First-principles data

crystal & symmetry & system & method & result \\
\hline
La$_2$ScZn$_3$Ga$_4$ intermetallic & P$\bar{4}$m2 & - & r2SCAN & interband imaginary permittivity ε″ at 0.5 eV 63; interband imaginary permittivity ε″ at 0.75 eV 45; interband imaginary permittivity ε″ at 1 eV 37; interband imaginary permittivity ε″ at 1.25 eV 33; interband imaginary permittivity ε″ at 1.5 eV 30; interband imaginary permittivity ε″ at 2 eV 25 \\
scandium manganese aluminum carbide (Sc$_2$Mn$_4$Al$_3$C$_3$) & C2/c & - & r2SCAN & 11 component of the elastic stiffness tensor in Voigt notation 254 GPa; 12 component of the elastic stiffness tensor in Voigt notation 36.7 GPa; 13 component of the elastic stiffness tensor in Voigt notation 44.5 GPa; 22 component of the elastic stiffness tensor in Voigt notation 274 GPa; 23 component of the elastic stiffness tensor in Voigt notation 47.0 GPa; 33 component of the elastic stiffness tensor in Voigt notation 250 GPa \\
calcium gold antimonide (Ca$_3$AuSb$_2$) & Pnma & Mössbauer hyperfine parameters of 121Sb & r2SCAN+rVV10 & ⟨δ⟩ relative to InSb 1.33 mm/s \\
actinium thorium phosphide (Ac$_4$ThP$_5$) & I4/m & - & r2SCAN+rVV10 & lightness in the CIE L*a*b* color space 63; CIE 1976 a* coordinate -1; colour coordinate b* 4; C* 4 \\
MgAg$_8$Al$_2$ intermetallic & C2/m & - & r2SCAN & interband imaginary permittivity ε″ at 3 eV 7.7; interband imaginary permittivity ε″ at 5 eV 3.4 \\
lanthanum cobalt ruthenium boride (LaCoRuB$_2$) & I$\bar{4}$m2 & - & r2SCAN & average interband ε₂ between 800 and 2500 nm 22 \\
strontium nickel zinc arsenide (Sr$_2$NiZn$_2$As$_3$) & P6$_3$/mmc & - & r2SCAN & formation energy from the elements -0.83 eV atom⁻¹ \\
strontium tantalum oxide (Sr$_3$Ta$_5$O$_{15}$) & P4/mbm & - & r2SCAN & average partial charge on strontium by Bader partitioning 1.68 e; average partial charge on tantalum by Bader partitioning 2.98 e; average partial charge on oxygen by Bader partitioning -1.33 e \\
Zr$_2$CuZn$_3$ intermetallic & Pmm2 & - & r2SCAN & formation energy from the elements -0.28 eV atom⁻¹ \\
ordered Mg$_{0.2}$Zn$_{0.8}$Ni & P4/mmm & - & r2SCAN & electronic DOS at the Fermi energy 0.30 per eV per atom \\
C5H6N4O & P21/c & - & r2SCAN+rVV10 shifted to the HSE06 gap & index of refraction at 589 nm along a principal axis tilted 24° from a 1.56; index of refraction for b-polarized light (589 nm) 2.03; index of refraction at 589 nm for light polarized 35° from the c-axis 2.09 \\
platinum scandium chloride (PtSc$_7$Cl$_{12}$) & R$\bar{3}$ & - & r2SCAN & electron effective mass m* 4.70 m0 \\